Calculated properties

Crystal & Space group & System & Functional & Remark & Result \\
\hline
amorphous InGaO_x (In/Ga = 2/1) & - & O atom (bonded to 2 In and 1 Ga; to 3 In and 1 Ga without the defect; 3.20 Å from the defect) at an O vacancy (charge +2; the missing O was bonded to 3 In and 1 Ga; nearest metals Ga at 2.1 Å, In at 2.4 Å, In at 2.6 Å, Ga at 3.2 Å and In at 3.3 Å) & HSE06 on r2SCAN geometries & such values missed their lab check; a learned potential made the glass & quadrupole coupling C_Q of ¹⁷O 5.77 MHz \\
N diffusion along the symmetric tilt grain boundary of hcp Ru with boundary plane (11$\bar{2}$1) and tilt axis [1$\bar{1}$00] & - & - & DFT (PBEsol) & the same calculation in r2SCAN missed its lab check & activation energy including any defect formation (along [1-100]) 0.95 eV; activation energy including any defect formation (along [11-2-6]) 0.95 eV; activation energy in the easiest direction minus the bulk's -0.11 eV; activation energy in the easiest direction minus the bulk's, plus the segregation energy -0.65 eV \\
SiO2 on Si(001) (model 3) & - & Si dangling bond (backed by two Si and one O) with added F (charge 0; 0.2 Å into the Si from the interface; nearest its centre are F at 0.8 Å, Si at 0.8 Å and O at 2.0 Å) in a stack & PBEsol on HSE06 geometries & atoms' shifts narrowly missed their lab check; one small model of the interface & initial-state O 1s binding-energy shift caused by the defect (one atom 3.3 Å from the defect's centre, the lower in value of 2 sorts there) -0.15 eV; initial-state O 1s binding-energy shift caused by the defect (one atom 3.3 Å from the defect's centre, the higher in value of 2 sorts there) -0.05 eV; initial-state O 1s binding-energy shift caused by the defect (one atom 3.5 Å from the defect's centre) 0.03 eV; initial-state Si 2p binding-energy shift caused by the defect (one atom 3.6 Å from the defect's centre, the lower in value of 2 sorts there) -0.09 eV; initial-state Si 2p binding-energy shift caused by the defect (one atom 3.6 Å from the defect's centre, the higher in value of 2 sorts there) 0.00 eV; initial-state O 1s binding-energy shift caused by the defect (one atom 3.8 Å from the defect's centre) -0.07 eV \\
gaseous HfBr(NMe2) & - & name: bromo(dimethylamido)hafnium & ωB97M-V//ωB97X-D3(BJ) & not checked against measurements; the spin-orbit correction may lower a closed shell slightly too much & vertical ionization energy 6.91 eV; adiabatic ionization energy 6.62 eV; vertical electron affinity 0.44 eV; adiabatic electron affinity 0.65 eV \\
α-quartz SiO$_2$ & - & Si$_\text{i}$ center, net spin 0 μB at charge +2 and 1 μB at charge +1, in a metastable form at charge +1 & hybrid DFT (HSE06) & - & transition level above valence band (+2/+1) 4.86 eV; transition level below conduction band (+2/+1) 2.97 eV \\
CoSi2 & Fm-3m & W migration by the interstitial mechanism & DFT (r2SCAN) & - & Bader charge of W (in the lowest state) 0.33 e; magnetic moment of W (in the lowest state) 0.0 μB; relaxation volume (in the lowest state) 14.1 Å³; shortest W-Si distance (in the lowest state) 2.48 Å; shortest W-Co distance (in the lowest state) 2.64 Å \\
Cu(111) (clean surface) & - & reaction OctPO3H2 → C8H18O3P* + H* (by C-H scission; OctPO3H2 = octylphosphonic acid), 1.48 nm² cell & RPBE//r2SCAN+rVV10 & r2SCAN+rVV10 missed its lab check on barriers; crowded by its periodic images & activation barrier (from the adsorbed state) 2.03 eV; transition-state energy (relative to the separated reactants) 2.56 eV \\
phosphorus-doped oxide (PSG) with 1 P per 8 Si (Si$_{32}$P$_4$O$_{74}$ cell) & - & one NH3 molecule, at one cell's bottleneck, in a ring of 7 Si, 2 P and 9 O atoms, centred 2.32 Å from the nearest atom of the undisturbed glass, closest contact H to O 2.05 Å & r2SCAN on r2SCAN+rVV10 geometries & not checked against measurements; the glass is a bond-switching model & barrier to permeation (highest point of the easiest path through the glass, relative to the free gas) 0.34 eV; barrier to diffusion (highest point of the easiest path through the glass, relative to the lowest site) 1.01 eV \\
ZnInGaO4 & R3m & Er on Ga's site, ordered model, neutral, 1e20 defects/cm³, averaged over directions & HSE06 (partly with r2SCAN force constants) + T-matrix and Boltzmann transport & the same calculation in r2SCAN missed its lab check; the real, disordered material conducts heat much less well & lattice thermal conductivity at 200 K 33.3 W/(m K); lattice thermal conductivity at 400 K 15.1 W/(m K); lattice thermal conductivity at 600 K 9.91 W/(m K) \\
a-HfO$_2$ slab with 6.7 surface OH per nm² & - & reaction O-[C3H9Si]* + HfCl4 → O-HfCl3* + [C3H9Si]Cl at a full inhibitor layer of (dimethylamino)trimethylsilane (bound by SiMe3(NMe2) + H* → SiC3H9* + C2H7N; 2.5 per nm²), less one molecule per cell,, 1.19 nm² cell & r2SCAN+rVV10 & one patch of a glass that a learned potential made & Bader charge of the reacting O atom at the transition state -1.32 e; Bader charge of the reacting Si atom at the transition state 2.87 e; Bader charge of the reacting Hf atom at the transition state 2.54 e; Bader charge of the reacting Cl atom at the transition state -0.72 e \\
hydroxylated anatase TiO2(001), with 4.7 terminal OH per nm² & - & reaction O-H* + HfCl4 → O-HfCl3* + HCl (first ligand exchange), 1.28 nm² cell & ωB97M-V//r2SCAN+rVV10 & not checked against measurements & adsorption energy before reaction (negative if bound) -1.49 eV; reaction energy (from the separated reactants to the separated products) -0.85 eV; reaction energy (from the separated reactants to the adsorbed products, before desorption) -1.17 eV; desorption energy of the gaseous product 0.33 eV \\
Ga$_2$O$_3$ in the amorphous state & - & O atom (neighbours Ga at 1.83 Å (which has 4 O), Ga at 1.84 Å (4 O), Ga at 1.89 Å (3 O); 2.89 Å from the defect) at an O vacancy (charge +1; the missing O was bonded to 3 Ga; nearest metals Ga at 1.8 Å, Ga at 1.8 Å, Ga at 2.8 Å, Ga at 3.1 Å and Ga at 3.6 Å) & DFT (r2SCAN) & a learned potential made the glass; this form is never the stable one in HSE06 & net s spin on the atom (in its PAW sphere) 0.009 electrons; net p spin on the atom (in its PAW sphere) 0.045 electrons \\
(0001)-cut slab of B4 (wurtzite, P63mc) ZnO with 2 cationic layers and vacuum on both sides & - & bare, faces named by its polarization as cut & r2SCAN+rVV10 & not checked against measurements; the film left that phase as it relaxed, and what it became depends on the search & mean cation Bader charge in cation layer 1 (counted from the polarization's positive face) 1.27 e; mean cation Bader charge in cation layer 2 (counted from the polarization's positive face) 1.27 e \\
Si$_3$N$_4$ (amorphous, surface NH$_2$: 4.3 nm⁻², surface NH: 4.3 nm⁻²) & - & etch step (*N)3Si(NH2) + H2O(g) → (*N)2Si(NH2)(OH) + *NH (H2O breaking the Si-N back bond), at the Si that starts bonded to N at 1.73, N at 1.73, N at 1.79 and N at 1.79 Å, whose 1.79 Å bond breaks, 1.16 nm² cell & r2SCAN+rVV10 & not checked against measurements; its edge-sharing tetrahedra may be unusually reactive; one patch of a glass that a learned potential made; one site of one small amorphous model; the surface is metastable, as it has a lower form & reaction energy (from the separated reactants to the product) -1.55 eV \\
V- and N-doped o-Hf$_{0.5}$Zr$_{0.5}$O$_2$ (Pca2₁), V on 6.25% of cation sites and N on 3.12% of anion sites & - & stress-free, one quasi-random Hf15Zr15V2O62N2 cell, single domain, axis 1 the long one and 3 along the polarization as counted from fluorite & r2SCAN+rVV10 & not checked against measurements & elastic constant C11 320 GPa; elastic constant C22 379 GPa; elastic constant C33 377 GPa; elastic constant C23 122 GPa; elastic constant C13 91 GPa; elastic constant C12 120 GPa \\
LiRhAl$_2$ & Fm$\bar{3}$m & - & r2SCAN + spin-orbit coupling + Boltzmann transport & the same calculation in r2SCAN missed its lab check & electron mean free path at 295 K, as ρλ over the phonon-limited resistivity 9.68 nm; current-weighted electron mean free path at 295 K 10.5 nm \\